Relaxed structures from a DFT study of interstitial O near the interface of amorphous HfO2 on amorphous InGa3Zn2O8

They can include metastable forms and reference structures, such as a clean host or a free molecule. Learned potentials proposed many of the starting structures, and made any amorphous part.

A periodic cell (Ga30Hf40In10O161Zn20, charge -2), relaxed in r2SCAN:
261
Lattice="11 0 0 0 11 0 0 0 25.96" pbc="T T T"
Ga 0.904 4.819 0.188
O 0.654 1.318 0.365
Ga 1.833 9.332 0.549
O 4.296 10.989 0.661
O 4.531 5.734 0.754
O 0.586 8.002 0.789
O 10.295 5.811 0.939
O 3.48 8.453 0.91
Zn 4.774 1.89 0.994
In 9.73 2.455 1.085
O 7.688 9.955 1.322
Zn 7.286 0.859 1.716
O 1.853 5.494 1.681
O 7.193 5.866 1.702
Zn 7.084 7.968 1.796
In 9.78 9.828 1.815
O 1.039 10.351 1.917
Ga 1.403 1.301 2.115
O 6.219 2.638 2.149
Zn 5.708 4.59 2.091
Ga 4.504 9.79 2.104
O 3.162 2.034 2.184
Ga 0.516 6.757 2.259
O 9.046 7.776 2.324
O 0.581 3.041 2.371
O 9.331 0.876 2.46
In 3.474 6.778 2.476
O 8.882 3.724 2.561
Ga 8.891 5.61 2.552
Zn 2.655 3.848 2.719
O 5.234 8.098 2.867
O 5.763 0.085 2.988
O 1.703 7.861 3.145
O 4.244 4.93 3.401
O 3.332 10.182 3.478
O 10.588 5.796 3.553
Zn 4.043 1.029 3.735
Zn 7.53 2.898 3.659
Ga 1.48 9.675 3.718
Ga 0.167 4.071 3.888
O 10.287 9.674 3.945
O 1.162 0.784 4.033
O 8.156 6.066 4.296
In 10.069 0.828 4.5
In 9.035 7.981 4.472
Ga 6.738 10.715 4.49
O 1.901 4.286 4.556
Ga 5.443 7.94 4.729
O 7.09 8.946 4.672
O 8 1.059 4.928
O 3.454 6.94 4.887
O 10.238 2.996 5.049
O 6.581 3.618 5.124
Ga 3.449 5.091 5.194
O 3.674 2.012 5.288
Ga 7.21 5.239 5.608
O 1.565 9.352 5.568
O 5.895 6.503 5.735
O 5.85 0.322 5.974
In 1.863 1.297 6
Ga 2.726 8.084 6.119
Zn 5.029 2.974 6.241
O 4.546 8.767 6.321
O 9.656 7.987 6.418
O 10.784 0.38 6.519
Zn 10.974 9.353 6.705
Ga 7.449 1.221 6.781
Ga 10.424 3.485 6.824
O 4.055 4.608 6.868
Ga 4.691 10.463 7.095
O 1.023 2.686 7.309
O 10.494 5.23 7.271
O 7.893 5.282 7.345
O 2.962 0.049 7.368
Zn 5.554 7.26 7.432
O 6.319 2.417 7.604
O 9.086 2.404 7.623
Ga 9.056 6.741 7.668
O 1.977 7.576 7.701
O 8.302 10.853 7.759
Ga 9.942 0.678 8.233
O 7.305 7.779 8.215
Zn 0.738 6.069 8.398
O 5.732 10.548 8.585
O 0.276 9.992 8.671
In 7.691 3.684 8.794
Ga 7.352 9.553 8.837
Ga 4.148 4.708 8.886
O 4.475 6.71 8.929
Ga 2.134 10.38 8.892
Zn 1.771 2.666 8.996
O 3.755 2.868 9.062
O 10.2 7.181 9.057
Zn 5.437 1.578 9.197
Ga 2.774 7.473 9.432
O 3.448 9.252 9.522
O 5.985 4.705 9.555
O 2.244 5.573 9.569
O 1.953 0.795 10.006
Ga 10.566 8.749 9.986
O 9.942 1.169 10.087
O 7.165 2.029 10.109
In 6.344 6.724 10.126
O 8.801 9.639 10.136
O 6.303 8.919 10.471
O 1.297 8.019 10.558
O 1.209 3.179 10.744
O 8.623 4.213 10.739
Ga 4.758 9.966 10.721
O 4.764 0.783 10.82
Ga 8.307 0.883 10.997
O 8.222 7.13 10.995
Zn 0.507 0.414 11.165
In 3.281 2.149 11.232
O 3.677 4.253 11.318
Ga 1.863 4.903 11.4
Zn 7.118 3.311 11.713
O 10.883 5.191 11.739
Ga 9.101 5.761 11.721
Ga 7.832 8.948 11.672
O 10.91 9.626 11.826
In 10.307 3.044 11.923
O 5.339 6.639 11.936
O 7.476 10.78 12.222
O 4.338 9.395 12.407
O 8.447 2.054 12.54
Ga 4.799 5.036 12.504
Ga 1.059 8.089 12.458
O 2.089 6.46 12.704
O 0.146 1.283 12.853
O 2.863 1.232 13.055
O 5.893 3.676 13.07
O 1.712 3.985 13.16
Zn 5.631 8.144 13.172
O 10.563 7.367 13.342
O 7.532 8.357 13.358
O 8.778 5.38 13.52
Zn 10.313 10.405 13.477
Zn 3.295 10.394 13.595
Hf 0.255 5.447 13.854
O 2.043 8.693 14.03
Hf 7.364 0.839 14.109
Hf 1.555 2.302 14.122
O 10.49 3.544 14.159
O 4.208 5.31 14.25
Zn 8.796 7.279 14.351
Hf 3.141 6.994 14.602
O 8.845 10.724 14.717
O 5.64 1.815 14.944
O 4.918 7.918 14.952
O 0.28 10.499 15.121
Hf 5.157 3.767 15.174
O 8.453 2.148 15.335
O 1.687 5.738 15.277
O 6.192 10.434 15.276
Hf 8.813 4.207 15.377
O 3.103 2.957 15.504
O 3.133 10.675 15.504
O 6.882 4.895 15.576
O 10.138 5.788 15.655
O 0.766 1.808 15.945
Hf 9.964 0.852 16.08
O 8.04 7.759 16.104
Hf 1.528 9.413 16.165
Hf 4.761 0.516 16.314
Hf 6.245 8.669 16.363
O 2.724 7.668 16.565
O 0.005 8.013 16.779
Hf 0.702 6.083 17.018
O 0.171 3.97 17.073
Hf 1.959 2.927 17.244
O 5.257 3.886 17.184
O 8.524 4.301 17.438
O 10.023 10.362 17.52
O 5.502 7.129 17.563
O 4.862 9.732 17.603
O 6.116 1.128 17.718
Hf 6.815 5.484 17.729
Hf 9.156 8.403 17.734
O 3.565 1.668 17.873
O 9.567 1.797 17.878
O 2.147 10.007 17.947
O 2.283 4.839 18.021
O 7.44 9.535 17.967
Hf 3.691 8.062 18.384
O 1.099 1.683 18.721
Hf 10.055 3.622 18.729
O 8.226 6.758 18.653
Hf 5.324 2.727 18.858
O 10.784 5.741 18.861
O 1.718 7.503 19.038
Hf 10.196 0.416 19.24
Hf 6.579 10.913 19.299
Hf 2.723 0.4 19.362
O 6.135 4.659 19.433
O 10.132 8.357 19.56
O 3.902 6.427 19.662
O 7.011 2.027 19.867
Hf 1.825 5.597 19.889
O 4.712 0.88 20.029
O 8.826 4.469 20.105
O 3.461 9.383 20.052
O 8.48 10.754 20.145
O 0.83 10.686 20.237
O 0.752 3.891 20.271
O 4.187 3.383 20.43
Hf 9.46 6.41 20.371
O 9.868 2.067 20.474
Hf 0.931 8.685 20.525
O 6.234 9.705 20.977
Hf 4.787 5.269 21.125
O 2.41 1.538 21.172
Hf 7.728 3.222 21.29
O 0.41 6.721 21.284
O 8.114 7.621 21.333
Hf 0.607 2.307 21.468
O 2.702 5.544 21.726
Hf 8.186 9.564 21.832
Hf 4.437 8.99 21.852
Hf 4.256 1.957 22.004
O 6.665 4.841 21.977
O 5.349 7.123 22.015
O 10.311 9.404 21.97
O 2.337 8.382 22.105
O 9.139 5.555 22.381
O 6.27 2.105 22.512
O 4.268 10.907 22.527
O 4.272 3.925 22.896
Hf 7.271 6.602 22.915
O 8.731 2.758 22.992
Hf 1.676 6.714 23.047
O 0.497 3.45 23.106
O 0.455 0.905 23.219
O 7.269 8.642 23.51
O 8.718 10.718 23.51
Hf 10.719 10.127 23.758
Hf 9.675 4.359 23.884
O 3.2 1.671 24.027
O 0.384 8.169 23.969
O 4.308 8.876 24.022
Hf 7.129 2.168 24.405
O 3.148 6.322 24.393
O 0.355 5.754 24.5
O 5.834 5.918 24.479
Hf 1.291 2.152 24.637
Hf 3.95 10.817 24.553
O 6.095 0.265 24.684
O 8.562 6.456 24.665
Hf 4.173 4.447 24.763
O 1.936 10.259 24.942
O 8.064 3.878 25.106
Hf 7.524 9.923 25.146
O 5.445 2.972 25.402
Hf 10.235 7.32 25.38
Hf 4.667 7.415 25.366
O 10.71 3.472 25.522
O 2.362 3.795 25.464
O 9.634 9.372 25.528
Zn 7.248 5.457 25.811
O 8.226 1.242 25.892
O 6.332 8.341 25.957

A periodic cell (Ga30Hf40In10O161Zn20, charge -2), relaxed in r2SCAN:
261
Lattice="11 0 0 0 11 0 0 0 25.96" pbc="T T T"
O 6.297 8.353 0.019
Ga 0.863 4.833 0.188
O 0.615 1.318 0.361
Ga 1.812 9.324 0.54
O 4.515 5.728 0.748
O 4.276 10.97 0.66
O 0.551 8.008 0.799
O 3.452 8.433 0.917
Zn 4.758 1.874 0.975
O 10.261 5.815 0.957
In 9.716 2.43 1.08
O 7.676 9.946 1.336
Zn 7.268 0.845 1.703
O 1.824 5.494 1.68
O 7.179 5.841 1.714
Zn 7.08 7.949 1.796
In 9.764 9.811 1.822
O 1.018 10.344 1.909
Ga 1.383 1.283 2.108
O 6.217 2.599 2.134
Zn 5.703 4.551 2.08
Ga 4.5 9.751 2.083
O 3.142 2.008 2.161
Ga 0.494 6.752 2.267
O 9.035 7.764 2.34
O 0.574 3.025 2.374
O 9.331 0.855 2.471
Ga 8.884 5.593 2.546
In 3.46 6.748 2.466
O 8.898 3.706 2.572
Zn 2.604 3.82 2.682
O 5.237 8.057 2.862
O 5.756 0.04 2.97
O 1.683 7.845 3.161
O 4.224 4.861 3.359
O 3.327 10.143 3.453
Zn 7.55 2.839 3.63
O 10.578 5.78 3.568
Zn 4.031 0.985 3.693
Ga 1.476 9.669 3.701
Ga 0.135 4.041 3.897
O 1.165 0.749 4.037
O 10.296 9.635 3.963
O 8.156 6.042 4.308
Ga 6.751 10.643 4.446
In 10.082 0.776 4.515
O 1.877 4.251 4.547
In 9.086 7.928 4.501
Ga 5.497 7.859 4.705
O 7.128 8.88 4.671
O 3.46 6.86 4.835
O 8.016 0.97 4.93
O 10.251 2.914 5.049
O 6.568 3.569 5.057
Ga 3.453 5.011 5.136
O 3.66 1.956 5.247
Ga 7.217 5.162 5.592
O 1.609 9.365 5.554
O 5.893 6.422 5.736
O 5.845 0.246 5.92
In 1.881 1.237 6.019
Ga 2.753 8.053 6.018
Zn 5.064 2.861 6.149
O 4.562 8.683 6.268
O 9.748 7.904 6.466
O 10.816 0.321 6.567
Zn 0.05 9.309 6.734
Ga 7.455 1.075 6.773
Ga 10.46 3.355 6.835
O 4.062 4.493 6.796
Ga 4.719 10.365 7.049
O 10.486 5.16 7.062
O 1.094 2.646 7.342
O 7.923 5.134 7.314
O 3.026 0.014 7.398
Zn 5.597 7.212 7.431
O 6.311 2.3 7.531
O 9.102 2.306 7.618
Ga 9.064 6.604 7.606
O 1.977 7.533 7.597
O 8.34 10.719 7.747
Zn 0.885 5.936 7.946
Ga 9.924 0.621 8.248
O 7.377 7.63 8.182
O 5.805 10.345 8.495
Ga 4.165 4.628 8.715
O 0.41 9.835 8.689
In 7.646 3.549 8.787
Ga 7.437 9.393 8.826
O 4.465 6.663 8.886
Ga 2.22 10.386 8.953
Zn 5.497 1.375 9.104
Zn 1.866 2.497 9.082
O 3.827 2.816 9.159
O 10.167 6.842 9.165
O 2.235 5.459 9.253
Ga 2.763 7.399 9.344
O 5.955 4.658 9.419
O 3.448 9.156 9.558
O 7.185 1.884 9.971
Ga 10.714 8.677 10.024
O 2.032 0.791 10.07
O 9.909 0.927 10.091
O 8.927 9.294 10.106
In 6.303 6.59 10.166
O 0.626 3.259 10.382
O 6.388 8.793 10.455
O 8.695 4.176 10.624
O 1.333 7.806 10.573
O 4.874 0.564 10.718
Ga 9.508 5.854 10.671
Ga 4.807 9.768 10.755
Ga 1.525 4.786 10.897
Ga 8.253 0.877 11.004
O 8.124 6.876 11.149
Zn 0.547 0.454 11.172
O 3.175 4.24 11.342
In 3.862 2.196 11.389
O 0.007 5.501 11.653
Ga 7.916 8.791 11.678
O 0.105 9.599 11.845
O 5.228 6.534 11.924
In 10.235 3.046 11.979
Zn 7.228 3.603 12.058
O 7.663 10.638 12.225
O 5.331 3.409 12.364
Ga 4.391 5.027 12.408
O 8.358 2.025 12.496
Ga 1.176 8.083 12.528
O 4.465 9.235 12.454
O 3.011 1.053 12.935
O 0.088 1.284 12.863
O 2.172 6.489 12.915
Zn 5.73 7.926 13.246
O 1.377 3.722 13.276
O 7.618 8.209 13.374
O 10.645 7.441 13.452
Zn 10.368 10.411 13.469
O 9.855 4.164 13.701
Zn 3.514 10.268 13.678
Hf 0.352 5.511 13.819
O 7.266 4.177 13.927
Hf 7.425 0.846 14.125
Hf 1.707 2.011 14.089
O 2.123 8.724 14.137
O 4.251 5.282 14.252
Zn 9.018 7.574 14.541
Hf 3.181 6.995 14.724
O 5.77 2.018 14.778
O 8.918 10.711 14.753
O 4.954 7.953 15.018
Hf 5.593 4.045 15.062
O 0.443 10.682 15.077
O 8.543 2.161 15.338
O 6.118 10.614 15.304
Hf 8.679 4.285 15.411
O 1.696 5.682 15.363
O 3.164 2.606 15.507
O 10.027 5.896 15.53
O 3.245 10.708 15.548
O 0.62 2.053 15.811
O 6.939 5.421 15.867
Hf 9.989 0.904 16.102
O 8.027 8.039 16.129
Hf 4.639 1.02 16.157
Hf 1.552 9.468 16.177
Hf 6.194 8.881 16.456
O 2.725 7.717 16.63
O 10.987 8.072 16.713
O 0.057 4.076 17.047
Hf 0.624 6.128 17.026
O 5.346 3.845 17.063
Hf 1.883 3.004 17.181
O 8.442 4.298 17.516
O 10.142 10.41 17.525
O 5.988 1.2 17.665
O 5.492 7.254 17.654
Hf 9.173 8.537 17.75
O 3.503 1.83 17.915
O 9.508 1.816 17.897
Hf 6.836 5.664 17.879
O 4.937 9.765 17.943
O 2.162 10.085 17.939
O 2.216 4.877 18.018
O 7.496 9.706 17.966
Hf 3.684 8.127 18.45
O 1.06 1.791 18.628
Hf 9.98 3.668 18.732
O 8.259 6.886 18.669
Hf 5.269 2.825 18.83
O 10.744 5.799 18.873
O 1.67 7.557 19.046
Hf 6.413 10.936 19.247
Hf 10.069 0.44 19.281
Hf 2.659 0.498 19.343
O 6.019 4.73 19.47
O 10.139 8.456 19.579
O 3.842 6.486 19.713
O 6.926 2.089 19.83
Hf 1.784 5.65 19.899
O 4.626 0.938 20.038
O 8.774 4.554 20.131
O 3.269 9.441 20.14
O 0.762 10.791 20.212
O 8.368 10.812 20.169
O 0.693 3.95 20.299
O 4.123 3.432 20.44
Hf 9.472 6.489 20.412
O 9.802 2.13 20.47
Hf 0.965 8.778 20.538
O 6.146 9.728 20.974
O 2.34 1.604 21.177
Hf 4.735 5.298 21.166
Hf 7.673 3.249 21.268
O 0.395 6.794 21.284
O 8.067 7.666 21.328
Hf 0.541 2.363 21.479
O 2.643 5.571 21.748
Hf 8.109 9.611 21.826
Hf 4.372 9.025 21.876
Hf 4.205 1.994 21.988
O 6.639 4.872 21.991
O 5.306 7.156 22.042
O 10.257 9.473 21.965
O 2.287 8.422 22.183
O 9.136 5.633 22.409
O 6.229 2.131 22.505
O 4.215 10.945 22.534
O 4.236 3.954 22.908
Hf 7.238 6.636 22.919
O 8.694 2.798 22.973
O 0.456 3.487 23.124
Hf 1.625 6.739 23.066
O 0.403 0.936 23.23
O 7.23 8.667 23.523
O 8.654 10.755 23.518
Hf 10.654 10.157 23.756
Hf 9.63 4.386 23.89
O 3.157 1.702 24.042
O 0.303 8.189 23.968
O 4.288 8.908 24.034
Hf 7.102 2.175 24.389
O 3.106 6.341 24.41
O 0.313 5.779 24.522
O 5.8 5.932 24.479
Hf 1.249 2.173 24.639
Hf 3.91 10.849 24.556
O 6.06 0.289 24.691
O 8.512 6.47 24.691
Hf 4.134 4.458 24.781
O 1.912 10.264 24.945
O 8.024 3.883 25.105
Hf 7.484 9.939 25.157
O 5.416 2.982 25.402
Hf 10.184 7.341 25.393
Hf 4.639 7.427 25.353
O 10.667 3.486 25.528
O 2.322 3.811 25.477
O 9.589 9.39 25.534
Zn 7.199 5.455 25.814
O 8.202 1.245 25.89

A periodic cell (Ga30Hf40In10O161Zn20), relaxed in r2SCAN:
261
Lattice="11 0 0 0 11 0 0 0 25.96" pbc="T T T"
O 6.302 8.39 0.011
Ga 0.874 4.844 0.196
O 0.626 1.323 0.362
Ga 1.82 9.347 0.551
O 4.519 5.743 0.739
O 4.285 10.988 0.657
O 0.559 8.031 0.809
O 10.28 5.831 0.948
O 3.46 8.459 0.914
Zn 4.77 1.889 0.982
In 9.725 2.446 1.083
O 7.702 9.96 1.332
Zn 7.284 0.858 1.718
O 1.838 5.507 1.683
O 7.183 5.87 1.717
Zn 7.088 7.974 1.792
In 9.788 9.821 1.832
O 1.034 10.361 1.927
Ga 1.398 1.297 2.112
O 6.223 2.621 2.138
Zn 5.716 4.575 2.093
Ga 4.506 9.776 2.092
O 3.154 2.027 2.165
Ga 0.512 6.774 2.271
O 9.046 7.782 2.341
O 0.584 3.036 2.366
O 9.338 0.871 2.468
Ga 8.895 5.618 2.542
In 3.47 6.769 2.466
O 8.899 3.731 2.553
Zn 2.632 3.839 2.69
O 5.236 8.082 2.859
O 5.773 0.061 2.978
O 1.707 7.863 3.16
O 4.237 4.899 3.371
O 3.342 10.175 3.471
Zn 7.557 2.877 3.629
O 10.592 5.801 3.562
Zn 4.059 1.019 3.694
Ga 1.502 9.675 3.723
Ga 0.158 4.068 3.874
O 1.169 0.77 4.044
O 10.301 9.657 3.987
O 8.18 6.057 4.307
In 10.085 0.813 4.504
In 9.067 7.957 4.498
Ga 6.758 10.668 4.464
O 1.892 4.26 4.551
Ga 5.466 7.89 4.708
O 7.113 8.902 4.684
O 8.024 1.002 4.933
O 3.468 6.895 4.863
O 10.225 2.98 5.027
O 6.585 3.593 5.072
O 3.685 1.994 5.247
Ga 3.455 5.046 5.151
Ga 7.22 5.198 5.581
O 1.611 9.345 5.582
O 5.907 6.459 5.733
O 5.873 0.269 5.956
In 1.898 1.279 5.988
Ga 2.747 8.039 6.088
Zn 5.064 2.916 6.161
O 4.561 8.713 6.302
O 9.736 7.926 6.466
O 10.822 0.368 6.559
Zn 0.002 9.361 6.674
Ga 7.47 1.138 6.771
Ga 10.428 3.427 6.798
O 4.064 4.547 6.825
Ga 4.73 10.402 7.067
O 1.065 2.702 7.275
O 7.947 5.179 7.303
O 10.536 5.184 7.255
O 3.027 0.048 7.368
Zn 5.642 7.278 7.413
O 6.315 2.352 7.541
O 9.108 2.35 7.605
Ga 9.111 6.625 7.616
O 2.012 7.478 7.678
O 8.343 10.786 7.778
Ga 9.945 0.676 8.243
Zn 0.93 5.905 8.231
O 7.405 7.672 8.222
O 5.779 10.386 8.557
Ga 4.223 4.697 8.749
O 0.371 9.882 8.662
In 7.659 3.599 8.764
Ga 7.444 9.453 8.832
Zn 1.839 2.657 8.947
O 4.53 6.71 8.879
Ga 2.194 10.374 8.873
Zn 5.521 1.472 9.135
O 3.807 2.881 9.096
O 10.192 6.918 9.209
Ga 2.829 7.43 9.407
O 5.993 4.681 9.517
O 2.356 5.515 9.551
O 3.446 9.206 9.552
O 1.986 0.805 9.966
O 7.226 1.937 9.962
Ga 10.69 8.718 9.989
O 9.978 1.087 10.11
In 6.343 6.665 10.148
O 8.927 9.395 10.12
O 8.835 4.179 10.534
O 6.409 8.852 10.476
O 1.319 7.886 10.571
O 4.853 0.69 10.742
O 1.223 3.2 10.678
Ga 9.565 5.9 10.697
Ga 4.841 9.88 10.679
Ga 8.282 0.953 11.006
In 3.411 2.08 11.136
Zn 0.585 0.4 11.173
O 8.162 6.905 11.167
Ga 1.883 4.884 11.364
O 3.577 4.119 11.591
O 10.977 5.28 11.666
Ga 7.934 8.85 11.678
In 10.424 2.999 11.775
O 0.043 9.628 11.844
O 5.241 6.619 11.913
Zn 7.57 3.792 12.094
O 7.641 10.718 12.211
O 4.449 9.331 12.38
O 8.46 2.087 12.501
Ga 4.804 5.013 12.548
Ga 1.13 8.101 12.467
O 2.083 6.383 12.762
O 2.989 1.095 12.908
O 0.169 1.297 12.869
O 6.017 3.79 13.136
Zn 5.702 8.066 13.178
O 1.353 3.792 13.296
O 10.595 7.423 13.357
O 7.603 8.282 13.374
Zn 10.323 10.47 13.444
O 8.715 4.772 13.564
Zn 3.433 10.294 13.592
O 9.921 3.928 13.77
Hf 0.264 5.545 13.811
O 2.102 8.674 14.025
Hf 7.384 0.862 14.074
Hf 1.783 2.08 14.112
O 4.205 5.287 14.313
Zn 8.963 7.495 14.481
Hf 3.156 6.974 14.655
O 8.844 10.741 14.716
O 5.702 1.87 14.944
O 4.926 7.915 14.948
O 0.286 10.533 15.115
Hf 5.235 3.81 15.226
O 6.156 10.474 15.224
O 8.497 2.175 15.321
O 1.627 5.743 15.291
O 3.05 10.823 15.419
O 3.169 2.885 15.479
O 10.029 5.881 15.532
Hf 8.815 4.182 15.707
O 6.94 4.951 15.708
O 0.674 1.938 15.802
Hf 9.955 0.852 16.086
O 8.025 7.854 16.138
Hf 1.52 9.426 16.154
Hf 4.728 0.581 16.29
Hf 6.206 8.738 16.369
O 2.704 7.687 16.565
O 10.956 8.043 16.759
O 10.959 4.023 16.965
Hf 0.599 6.11 17.016
Hf 1.881 2.968 17.178
O 5.21 3.973 17.23
O 4.772 9.781 17.504
O 9.989 10.382 17.52
O 5.47 7.203 17.602
O 6.051 1.173 17.714
O 8.42 4.301 17.663
Hf 6.744 5.561 17.847
Hf 9.098 8.469 17.788
O 3.506 1.748 17.854
O 9.546 1.833 17.872
O 2.111 10.071 17.902
O 2.142 4.844 17.969
O 7.374 9.593 17.994
Hf 3.651 8.091 18.398
O 1.056 1.757 18.626
O 8.186 6.806 18.694
Hf 10.066 3.634 18.835
Hf 5.264 2.769 18.876
O 10.736 5.751 18.866
O 1.679 7.543 19.031
Hf 10.159 0.445 19.24
Hf 2.692 0.459 19.337
Hf 6.552 10.991 19.334
O 6.118 4.678 19.523
O 3.841 6.407 19.631
O 10.108 8.392 19.576
O 6.97 2.068 19.863
Hf 1.791 5.637 19.895
O 4.667 0.921 20.011
O 3.442 9.425 20.025
O 8.856 4.492 20.212
O 0.815 10.73 20.189
O 8.459 10.8 20.152
O 0.741 3.912 20.283
O 4.141 3.421 20.45
Hf 9.438 6.458 20.425
O 9.886 2.086 20.459
Hf 0.906 8.732 20.542
O 6.21 9.775 20.992
O 2.368 1.577 21.142
Hf 4.731 5.311 21.182
Hf 7.626 3.293 21.307
O 0.392 6.75 21.276
O 8.078 7.673 21.338
Hf 0.578 2.33 21.514
O 2.66 5.585 21.73
Hf 8.165 9.612 21.849
Hf 4.407 9.042 21.854
Hf 4.201 2.005 22.032
O 6.618 4.899 22.031
O 5.309 7.177 22
O 10.306 9.45 21.968
O 2.312 8.42 22.096
O 9.115 5.656 22.436
O 6.216 2.147 22.517
O 4.226 10.953 22.524
O 4.227 3.974 22.914
Hf 7.248 6.663 22.949
O 8.691 2.816 22.963
O 0.471 3.491 23.124
Hf 1.649 6.752 23.069
O 0.442 0.941 23.224
O 7.245 8.694 23.518
O 8.71 10.756 23.516
Hf 10.709 10.157 23.774
Hf 9.645 4.391 23.894
O 3.171 1.706 24.026
O 0.36 8.197 23.971
O 4.288 8.912 24.013
Hf 7.101 2.195 24.408
O 3.119 6.359 24.399
O 0.328 5.784 24.508
O 5.81 5.965 24.48
Hf 3.929 10.848 24.555
O 6.075 0.298 24.68
Hf 1.267 2.187 24.656
O 8.518 6.512 24.712
Hf 4.146 4.484 24.799
O 1.916 10.278 24.944
O 8.039 3.903 25.106
Hf 7.515 9.966 25.163
O 5.423 2.998 25.402
Hf 10.212 7.349 25.394
Hf 4.65 7.455 25.365
O 10.682 3.494 25.527
O 2.337 3.821 25.48
O 9.626 9.403 25.527
Zn 7.214 5.475 25.821
O 8.205 1.254 25.885
